| Compound | Case | Method | Remark | net Hf deposition per ALD cycle at 100 °C [atoms/nm²] | net Si deposition per ALD cycle at 100 °C [atoms/nm²] | net Hf deposition per ALD cycle at 200 °C [atoms/nm²] | net Si deposition per ALD cycle at 200 °C [atoms/nm²] |
|---|---|---|---|---|---|---|---|
| thermal ALD of HfSi on Si-terminated HfSi(210) (axes b < c < a) from HfCpCl3, then Si2H6 | doses: 10 Pa for 2 s then 100 Pa for 10 s, with 5 s purges | a mean-field microkinetic model on RPBE//rev-vdW-DF2 (worse than guessing on published processes) | this model missed its lab check; the model has no sink for the precursor's carbon, so any that stays limits growth; no growth of HfSi; that may be false, as this functional puts deposition too far uphill | 0.00 | 0.00 | 0.00 | 0.00 |